Simulation summary

CO2(ads) on IrAl(110) with Al/Ir termination / detailed balance with unit sticking on r2SCAN+rVV10//rev-vdW-DF2 (remark: the same calculation in rev-vdW-DF2 missed its lab check on binding energies) / log10 of the desorption rate constant in s⁻¹ at 200 °C: 9.9 / log10 of the desorption rate constant in s⁻¹ at 300 °C: 11.1 / log10 of the desorption rate constant in s⁻¹ at 400 °C: 11.9
the reaction CH3CHO* → CH3CO* + H* on Ru(10-15) / RPBE//rev-vdW-DF2 (remark: not checked against measurements) / reaction energy E_rxn, non-interacting separate adsorbates: -0.23 eV
isolated neutral Li–Cl atom pair, lowest state found, a positive value means Cl is the positive end of the dipole / scalar-relativistic r2SCAN / dipole moment with the atoms 0.05 Å apart: 1.28 D / dipole moment with the atoms 0.07 Å apart: 2.01 D / dipole moment with the atoms 0.1 Å apart: 2.75 D / dipole moment with the atoms 0.125 Å apart: 2.96 D / dipole moment with the atoms 0.15 Å apart: 3.07 D / dipole moment with the atoms 0.2 Å apart: -1.35 D
prereaction complex for the ligand exchange WF6(g) + Al(CH3)2Cl(g) → WClF5(g) + Al(CH3)2F(g), 2S+1 = 1 / ωB97X-D3(BJ) / distance between the W and F atoms whose bond is broken in the reaction: 1.89 angstrom / Mayer bond index of the W-F bond that the reaction cleaves: 0.82 / distance between the Al and Cl atoms whose bond is broken in the reaction: 2.14 angstrom / Mayer bond index of the Al-Cl bond that the reaction cleaves: 1.06 / W–Cl separation for the bond created by the reaction: 4.03 angstrom / W-Cl Mayer bond order (bond formed by the reaction): 0.04
gaseous InF3, name: indium trifluoride / ωB97M-V//ωB97X-D3(BJ) / In 5s AO contribution to the excess-electron MO (optimized anion): 50 % / F 2p AO contribution to the excess-electron MO (optimized anion): 22 % / In 5p AO contribution to the excess-electron MO (optimized anion): 20 % / residual weight of the relaxed anion's extra-electron orbital after projecting out the occupied free-atom shells: 7 % / √⟨r²⟩ of the excess-electron orbital at the anion's equilibrium structure: 1.8 angstrom
Al3Nb in I4/mmm, Al-Nb divacancy, D022 structure / r2SCAN meta-GGA (remark: this method missed its lab check on diffusion in compounds; a lower path may exist; uses lower magnetic states in which it wasn't relaxed) / Em in the basal plane: 2.74 eV / Ea for diffusion in the a–b plane, formation energy included, stoichiometric material at 300 °C: 6.36 eV / migration energy along the c axis: 3.65 eV / c-axis diffusion activation energy Q, E_f + Em, stoichiometric composition at 300 °C: 7.27 eV / migration barrier along the c axis relative to the lowest metastable state on the path: 3.36 eV
InP in F-43m, intrinsic stacking fault on (111) / r2SCAN with an RPA correction / fault energy per unit area: 18.3 mJ/m²
amorphous In-Ga-Zn oxide (In:Ga:Zn = 1:2:1), In atom (neighbours O at 2.09, 2.14, 2.14 and 2.14 Å; nearest metal Ga at 3.13 Å; 1.73 Å from the defect) with the most spin in its sphere at an O vacancy holding one H (charge 0; as H on metal; the missing O was bonded to 1 In and 2 Ga; nearest metals In at 1.7 Å, Ga at 1.8 Å, In at 2.7 Å, Ga at 2.8 Å and Ga at 3.3 Å) / LAK on r2SCAN geometries (remark: a learned potential made the glass; it may ionize in a larger cell; this form is never the stable one in HSE06) / s-channel spin population in the atom's projector augmented-wave sphere: 0.076 electrons / p component of the local spin magnetization in the PAW sphere: 0.058 electrons / l = 2 spin population in the atom's PAW augmentation sphere: 0.007 electrons
amorphous multicomponent oxide with In, Ga and Zn cations in a mole ratio of 10:1:1, H atom (of a hydroxyl; nearest O at 0.989 and 1.92 Å; its O has Ga at 1.95 Å (which has 4 O), In at 2.40 Å (6 O), In at 2.58 Å (6 O)) at interstitial H (charge -1; as a hydroxyl; nearest metals Ga at 2.4 Å, In at 2.8 Å, In at 3.0 Å, In at 3.1 Å and In at 3.1 Å) / HSE06 on r2SCAN geometries (remark: such values missed their lab check, which had only other elements; a learned potential made the glass; metals trap two of the electrons, and in HSE06 such forms are almost never as stable as charge +1; includes a lasting rearrangement of the glass) / C_Q(²H): 0.230 MHz / electric-field-gradient (EFG) asymmetry η: 0.10
bare monoclinic-phase HfO2 (-111) substrate, F atom (in C4F5; bonded to C, and to Hf of the surface) of reacted hexafluorobutadiene (split into C4F5 (on Hf and O) and F (on Hf)), adsorption density 0.76 nm⁻² / PBEsol ΔSCF on r2SCAN+rVV10 geometries (remark: its lab check passed, but had no case like this; other products may be lower) / EB(F 1s) (adsorbate-free surface E_vac = 0, calibrated to one experimental line): 692.90 eV
zinc-blende GeSi, copper atom occupying a germanium lattice site, ordered cell, defect charge -1 / r2SCAN meta-GGA (remark: rough, as its electronic state depends on the k-points; sensitive to a small gap between the defect's levels) / on-site IFC of Cu (softest axis): 7.0 eV/Å² / on-site IFC of Cu (intermediate axis): 10.3 eV/Å² / Cu self-force constant along the stiffest principal axis: 10.6 eV/Å²
aqueous cleavage of the Ge-Ge bond of GeH2(GeH3)-GeH3 (a cluster model of germanium) by HO2⁻ (keeping its O-O bond), with 3 extra water molecules treated explicitly, 1 mol L⁻¹ etchant, direct pathway involving no adduct / PBE0-D3(BJ)/SMD//B3LYP-D4 (remark: this method missed its lab check; no saddle was found, so a constrained structure stands in for it; a structure keeps a stray imaginary mode) / Gibbs free energy of the first transition state (Ge-O bond formation and Ge-Ge bond cleavage) relative to the separated reactants at 25 °C: 102.9 kJ mol⁻¹